First-principles data

indium phosphide InP, H interstitial complexed with a vacant In site (H_i–Va_In), charge -1, spin 1/2, about Cs symmetry, nucleus: P with 4 In at 2.56 to 2.57 Å, 4.05 Å from the atom with the most spin
functional: HSE06
remark: the isotropic part lacks core polarization
isotropic component of the phosphorus-31 hyperfine tensor: 29.9 MHz
b(³¹P) (A∥ = a + 2b): 14.9 MHz

gallium phosphide GaP, substitutional Cu impurity at the Ga site (Cu_Ga), charge -1, spin 1/2, about C1 symmetry, nucleus: P with 4 Ga at 2.36 to 2.38 Å, 5.89 Å from the atom with the most spin, mean of 2 alike
functional: HSE06
remark: the isotropic part lacks core polarization
isotropic component of the phosphorus-31 hyperfine tensor: 23.6 MHz
b(³¹P) (A∥ = a + 2b): 10.1 MHz